| Compound | System | Method | Remark | ΔG‡ at 25 °C (maximum rise in G from the reactants or any prior minimum) [kJ mol⁻¹] | Base-10 logarithm of the per-bond Eyring rate in s⁻¹ at 25 °C and an etchant concentration of 1 mol L⁻¹ |
|---|---|---|---|---|---|
| aqueous cleavage of the Si-O bond of Si(OH)3-OCH3 (a cluster model of deposited SiO2) by HF2⁻ | 3 further explicit waters, etchant at 1 mol/L, associative path | r²SCAN-D4/SMD//B3LYP-D4 | this method missed its lab check | 40.7 | 5.7 |